| Formula | Case | Functional | Remark | E_a from the adsorbed state [eV] | Relative energy of the transition state (zero = separated reactants) [eV] | Reverse barrier [eV] | E_a,overall (largest energy increase from any state to a later one) [eV] |
|---|---|---|---|---|---|---|---|
| otherwise H-covered Si(001)-2×1, with one As atom just under the site | reaction SiHCl3(g) → SiHCl2* + Cl* (dissociative adsorption) at the two atoms of one dimer (bare Si and bare Si), 2.36 nm² cell | HSE06-D3(BJ)//r²SCAN+rVV10 | r2SCAN+rVV10 missed its lab check on barriers | 0.27 | -0.30 | 1.44 | 0.27 |